Computed values

compound; method; remark; adsorption energy at the step foot, relative to the free atom (negative = bound) [eV]
individual Mg adatom at the Ir(111) B-step with triangular microfacets; RPBE; the same calculation in r2SCAN+rVV10 missed its lab check on metal adatoms; -2.866
a single In adatom at an A step (with a square microfacet) of Pd(111); GGA-PBEsol; the same calculation in r2SCAN+rVV10 missed its lab check on metal adatoms; -4.826
single Hf adatom at a type-A step edge (square microfacet) of Os(0001); GGA-PBEsol; the same calculation in r2SCAN+rVV10 missed its lab check on metal adatoms; -9.180
single Pd adatom at a type-A step edge (square microfacet) of Re(0001); GGA-PBEsol; the same calculation in r2SCAN+rVV10 missed its lab check on metal adatoms; -5.512